DFT results

- tetragonal In6 La1 Ni4 (I-42m): GGA-PBEsol near-Fermi-level density of states (DOS, window half-width ≈ 0.4 eV) 0.460 states/eV per atom
- tetragonal As4 Be1 Mg1 Sn2 (I-4), strontium at the magnesium position (SrMg), site fraction 1/4: DFT-LDA calculated electronic gap between occupied and empty levels 0.179 eV
- Ge3 N4, thin film exposing the (0001) face, approximately 8 Å thick: BLYP calculated Eg^dir 0.779 eV
- rhombohedral B2 Co1 O6 Sn1 (R-3): GGA-PBEsol largest atomic spin magnetic moment 2.578 Bohr magnetons
- Ru2Ir (P-3m1), (10-10) surface, 9.4 Å film: GGA-PBEsol γ_surf 3.30 J/m²
- Nb8 Pd1, thin film exposing the (001) face, t_film ≈ 14 Å, surface ∥ parent {110}_cubic, outermost Nb → Zr: HISS+SOC vacuum work function 4.48 eV
- BaCuBi (P-6m2), (11-20) surface, 9.3 Å film: HISS (remark: doubtful: it includes the strain energy of another functional's geometry) γ_surf 0.63 J/m²
- monoclinic In6 Mg6 Sr1 (C2/m), neutral magnesium monovacancy (VMg) (site 2 of 3), 26-atom simulation cell, with respect to the elemental phases: HSE (remark: doubtful: it includes the strain energy of another functional's geometry) formation energy E_f 0.69 eV
- cubic Cu1 Ga1 Ir1 Pd1 (F-43m), lithium at the gallium position (LiGa), site fraction 1/8: OFR2 near-Fermi-level density of states (DOS, window half-width ≈ 0.4 eV) 0.575 states/eV per atom
- tetragonal Ca1 Cr2 O8 Sr1 (I-4m2), neutral chromium monovacancy (VCr) (site 2 of 2), supercell of 36 atoms: vdW-DF-cx total spin moment per cell 6 Bohr magnetons, largest atomic spin magnetic moment 1.460 Bohr magnetons
- trigonal B1 Ge2 Hf6 (P31m), tungsten at the hafnium position (WHf) (14-fold site), site fraction 1/18: HSE near-Fermi-level density of states (DOS, window half-width ≈ 0.4 eV) 0.308 states/eV per atom
- tetragonal O4 Si1 Zn2(101) slab (I-42m), 8.1 Å thick: HSE mean nearest-neighbour distance 1.707 angstrom, geometric slab thickness excluding atomic radii 6.542 angstrom, shortest nearest-neighbor distance 1.600 angstrom
- trigonal Hf2 Nb1 S10 Zr2 (P3m1), phosphorus at the sulfur position (PS) (site 4 of 10), site fraction 1/30: HSE06+D3(BJ) (remark: doubtful: it includes the strain energy of another functional's geometry) ΔE_sub 3.20 eV
- orthorhombic Eu1 H2(010) slab (Pnma), 7.3 Å thick: GGA-PBEsol γ_surf 0.85 J/m²
- rhombohedral C1 Ga1 Hf2(11-20) slab (R-3m), 8.1 Å thick: r²SCAN+SOC (remark: doubtful: it includes the strain energy of another functional's geometry) γ_surf 2.53 J/m²
- triclinic C2 N5 Nb6 W1 (P1), neutral carbon-on-nitrogen antisite (CN) (site 2 of 5), supercell of 28 atoms: r²SCAN near-Fermi-level density of states (DOS, window half-width ≈ 0.4 eV) 0.347 states/eV per atom
- hexagonal Mg15 Si1 (P-6m2), neutral nitrogen at an interstitial site (N(i)), supercell of 48 atoms: TM near-Fermi-level density of states (DOS, window half-width ≈ 0.4 eV) 0.395 states/eV per atom
- monoclinic S2 Sc3 Te2(110) slab (C2/m), 10.7 Å thick: HSE12s calculated energy gap 0.00 eV
- monoclinic S4 V1 Zr1(010) slab (Pc), 12.0 Å thick: HSE03 magnetization M 0.17 Bohr magnetons per atom
- tetragonal Sb2 Sn1 Zn1 (I-42d), aluminum at the tin position (AlSn), site fraction 1/10: r²SCAN lattice parameter a 6.288 angstrom, c-axis lattice parameter 12.61 angstrom, average bond length at the dopant site (4 nearest neighbors) 2.684 angstrom, relative change in volume per atom -1.171 %
- NbRhPtCu (I-4m2), (100) surface, 7.8 Å film: r²SCAN near-Fermi-level density of states (DOS, window half-width ≈ 0.2 eV) 0.986 states/eV per atom
- Y4BSe3 (Cmmm): PET-OMat-S (machine-learned potential) arithmetic mean of the Voigt and Reuss shear moduli 48.24 GPa, Hill Young's modulus EH 118.8 GPa, Poisson's ratio (Hill) 0.231, polycrystalline longitudinal sound velocity 5.043 km s⁻¹, polycrystalline transverse sound velocity 2.983 km s⁻¹, Debye temperature ΘD from the average sound velocity 345.4 K
- Hf3TiS3Se5 (Pm): PET-MAD-S 1.6+D3(BJ) (machine-learned potential) (remark: without LO-TO splitting) highest phonon wavenumber at q = 0 (without LO–TO splitting) 314 cm-1
- monoclinic Al1 As1 Ca2 Ge1(010) slab (P21/m), 12.7 Å thick: r²SCAN ionization potential (IP) 3.78 eV